Compound	Symmetry	Theory	Remark	Enthalpy of formation [eV per atom]	experiment
tetragonal Ag3EuGa	No. 107	r2SCAN	-	-0.25	-
cubic InRh7	No. 225	vdW-DF-cx	-	-0.05	-
orthorhombic ordered Mg0.25Cd0.25Zn0.5O	No. 65	PBEsol	-	-1.62	-
cubic AgBaSrZn	No. 216	PET-OMat-S (machine-learned potential)	-	-0.21	-
rhombohedral F3K3MoO3	No. 146	LDA	-	-2.74	-
hexagonal BaCuGa	No. 187	PBEsol	-	-0.19	-
Pd6Ge2Si	P-6	PBEsol	-	-0.64	-
Ga5P4As	Imm2	revTPSS	doubtful: it includes the strain energy of another functional's geometry	-0.36	-
trigonal C5Si3Ti2	No. 156	PET-MAD-S 1.6 (machine-learned potential)	-	-0.29	-
TiO2	Pnma	PBEsol	-	-3.09	TiO2 (phase not stated): formation enthalpy -944.7 kJ/mol (298 K)
trigonal ordered ZrSSe0.5Te0.5	No. 156	optB88-vdW	-	-1.51	-
hexagonal MgSnZn	No. 194	r2SCAN-L	doubtful: it includes the strain energy of another functional's geometry	0.03	-
trigonal Al3Au2	No. 164	r2SCAN-L	-	-0.27	-
monoclinic AlGa2Na3O6	No. 12	LDA	doubtful: it includes the strain energy of another functional's geometry	-2.42	-
orthorhombic Au2CuMg3	No. 65	PBEsol	-	-0.42	-
Ba3Sr3P3ICl2	Cm	SG4	-	-1.55	-
Al3NP2	P3m1	WC	doubtful: it includes the strain energy of another functional's geometry	-0.61	-
tetragonal SiTi3	No. 139	PBEsol	-	-0.48	-
monoclinic ordered In0.25Ga0.5Al0.25P0.5As0.5	No. 8	HSE06	-	-0.48	-
trigonal Hg5Se5SnTe	No. 156	OFR2	doubtful: it includes the strain energy of another functional's geometry	-0.18	-
tetragonal InPt6Sc	No. 123	WC	doubtful: it includes the strain energy of another functional's geometry	-0.74	-
tetragonal Ag3I4Li	No. 121	PBEsol+D3	-	-0.64	-
triclinic ordered CuAlTeSe0.5S0.5	No. 1	PBEsol	-	-0.48	-
SrCaBi4O8	Cm	LDA	doubtful: it includes the strain energy of another functional's geometry	-2.01	-